DFT results

At the r²SCAN+rVV10 level, monoclinic RhSbBr₆ [C2, No. 5] shows a nearest-neighbour Rh–Br distance of 2.50 Å and a nearest-neighbour Sb–Br distance of 2.79 Å.

According to HSE06, orthorhombic TlCuZrSeS₂ [Cmcm, No. 63] has a calculated minimum direct band gap of 1.26 eV, a calculated band gap including spin-orbit coupling of 1.19 eV and a calculated spin-orbit-corrected direct band-gap energy of 1.24 eV.

According to r2SCAN, hexagonal Ca₃Mg₃InGa₂ [P6̄2m, No. 189] has a resistivity × MFP, worst axis of 31.3 ×10⁻¹⁶ Ω m².

At the r²SCAN+rVV10 level, SrCaCdAs2 [Cmc21] shows an energy above the hull (EAH) of 0.0 meV per atom, an energy of cohesion of 3.49 eV atom⁻¹ and a volumetric mass density of 4.92 g/cc.

According to r2SCAN, Sc3Zn2Al [Cmmm] has an average partial charge on scandium by Bader partitioning of 1.39 e, an average partial charge on zinc by Bader partitioning of -1.41 e and an average partial charge on aluminum by Bader partitioning of -1.36 e.

At the r²SCAN+U level, tetragonal Sr₂MnRuO₆ [I4/m, No. 87] shows a ΔEf of -2.37 eV atom⁻¹.

At the r2SCAN level, tetragonal SrCu₂Sb₂ [I4/mmm, No. 139] shows a ΔEf of -0.45 eV atom⁻¹.

According to r²SCAN+rVV10, Ba2Sn3Bi4 [P-1] has a G of 10.6 GPa, an elastic modulus (E) of 29.0 GPa, a Poisson ratio of 0.36, a volumetric mass density of 7.66 g/cc, a K of 34.0 GPa and a universal elastic anisotropy index of 8.5.

At the r²SCAN shifted to the HSE06 gap level, rhombohedral NaAuH₂ [R3̄m, No. 166] shows a calculated onset–gap separation (E_onset − E_gap) of 0.12 eV, a direct-transition absorption onset at α = 10 × 10⁴ cm⁻¹ of 2.78 eV, a direct contribution to the absorption coefficient at 589 nm of 0.00 per μm and a theoretical maximum power conversion efficiency of a 0.5 μm thick solar cell from direct absorption of 7.6 %.

According to r²SCAN+rVV10, monoclinic IrH₂Cl₆ [C2/c, No. 15] has an electron effective mass for density of states calculations of 11 m0, a NC (300 K) of 8.6e+20 per cm³, an energy separation to the next conduction band of the same spin of 1.85 eV, a hole mass of 5.2 m0, a hole DOS mass mdh of 6.0 m0 and an effective density of states in the valence band at 300 K of 3.7e+20 per cm³.

At the r2SCAN level, orthorhombic Dy₃Rh₃Ga₈ [Immm, No. 71] shows an unscreened intraband plasma energy of 3.16 eV, a minimum principal-axis bare plasma energy ħω_p,min of 2.31 eV, a lowest-energy plasmon of 14.36 eV, a solar-weighted absorptance of an optically thick sample of 44 %, a daylight transmittance of a 10 nm film of 24 % and a width of the hyperbolic frequency range of 0.00 eV.

At the r2SCAN level, orthorhombic MgPdSn₂ [Cmcm, No. 63] shows a DOS(EF) (with SOC) of 0.33 per eV per atom.